{"formula": "intermetallic Rh8Ir", "sg": "I4/mmm", "case": "P = 4 GPa", "xc": "r2SCAN", "density of states N(E) averaged over approximately EF ± 0.2 eV [states/eV per atom]": 1.169}
{"formula": "chromium cadmium carbide (Cr2CdC)", "sg": "Cm", "case": "↑↑↓ spin order", "xc": "HISS", "remark": "doubtful", "maximum atom-resolved spin moment [Bohr magnetons]": 3.463, "energy relative to the ferromagnetically initialized state [meV per Cr atom]": -57.34}
{"formula": "intermetallic FePd3Ni12", "sg": "P4/mmm", "xc": "PBEsol+DMFT", "max. long-lived d moment (PM state) [Bohr magnetons]": 2.561, "largest instantaneous d-shell magnetic moment [Bohr magnetons]": 2.779}
{"formula": "Lu2Ru2O7", "sg": "Fd-3m", "xc": "rSCAN", "remark": "doubtful: it includes the strain energy of another functional's geometry", "formation energy [eV atom⁻¹]": -2.46}
{"formula": "intermetallic La4Zn2Mg", "sg": "R-3m", "xc": "HSE06", "computed bandgap energy [eV]": 0.00}
{"formula": "lead zinc selenide (PbZnSe2)", "sg": "C2/m", "xc": "r2SCAN", "remark": "doubtful", "electron band mass [m0]": 0.14}
{"formula": "rubidium lead cadmium selenide (Rb2PbCd2Se4)", "sg": "C2/m", "case": "P = 4 GPa", "xc": "LDA", "V/N [Å^3/atom]": 26.0}
{"formula": "strontium chromium oxide (SrCrO4)", "sg": "Pnma", "xc": "r2SCAN", "strong-absorption onset (α = 10 μm⁻¹) [eV]": 2.970, "589 nm reflectivity [%]": 17.31, "index of refraction at 589 nm": 2.425, "589 nm extinction coefficient": 0.000, "index of refraction at 193 nm": 2.303, "193 nm extinction coefficient": 1.350, "lab value": "SrCrO4 (P21/c): refractive index = 2.01"}
{"formula": "SmCoGe", "sg": "P4/nmm", "xc": "PBEsol", "formation energy [eV atom⁻¹]": -0.58}
{"formula": "intermetallic MoRh8", "sg": "I4/mmm", "xc": "WC", "remark": "doubtful: it includes the strain energy of another functional's geometry", "formation energy [eV atom⁻¹]": -0.13}
{"formula": "CsKNa2Cd4P4", "sg": "I4mm", "xc": "r2SCAN", "crystal density [g/cm³]": 4.124, "avg. NN distance rNN [angstrom]": 2.902, "lattice parameter a [angstrom]": 6.201, "lattice parameter c [angstrom]": 16.58, "average of the 4 shortest interatomic distances from the Cd site [angstrom]": 2.723}
{"formula": "Pt3Ni3Mg2", "sg": "Pmmm", "xc": "HSE06", "density of states N(E) averaged over approximately EF ± 0.2 eV [states/eV per atom]": 0.282, "spin polarization near EF [%]": -22.48, "maximum atom-resolved spin moment [Bohr magnetons]": 0.934}
{"formula": "Ta2Co2AlAs", "sg": "Pmm2", "xc": "PBEsol", "relative energy E_rel (reference: I-42d ordering) [meV per atom]": 3.951}
{"formula": "copper silver oxide (Cu3AgO4)", "sg": "Fmmm", "xc": "PBEsol", "V/N [Å^3/atom]": 11.5}
{"formula": "magnesium cadmium tin oxide (MgCdSn4O6)", "sg": "Pm", "case": "(001) plane strained biaxially by +2%, remaining dimensions unchanged", "xc": "rev-vdW-DF2", "computed smallest valence-to-conduction band gap at the same k-point [eV]": 1.011}
{"formula": "LaTaN2O", "sg": "Fmmm", "case": "+1.5% uniaxial strain along [100]", "xc": "HSE06", "V/N [Å^3/atom]": 13.1}